Calculated properties

1. half-Heusler GaPtTa, C incorporated on the Ga sublattice: HSE06 (remark: further charges may be stable) (+1/-2) CTL above the VBM 0.99 eV, (+1/-2) CTL below the CBM 0.64 eV, (-2/-3) CTL above the VBM 1.03 eV, (-2/-3) CTL below the CBM 0.60 eV
2. Ge4TeSe3 (R3m), F on Se's site: r2SCAN+rVV10 with HSE06 band edges (remark: further charges may be stable) (+1/0) CTL above the VBM 0.36 eV, (+1/0) CTL below the CBM 0.00 eV
3. HP2-S2Si (#14), Mn incorporated on the Si sublattice, site multiplicity 4, Wyckoff letter e, coordinates 0.2 0.13 0.66: r2SCAN with HSE06 band edges (remark: further charges may be stable) (+1/0) CTL above the VBM 0.62 eV, (+1/0) CTL below the CBM 3.24 eV
4. CuAu-I-type AsGa2Sb, native Sb interstitial: r2SCAN+rVV10 with HSE06 band edges (+1/0) CTL above the VBM 0.32 eV, (+1/0) CTL below the CBM 0.34 eV, (0/-1) CTL above the VBM 0.36 eV, (0/-1) CTL below the CBM 0.30 eV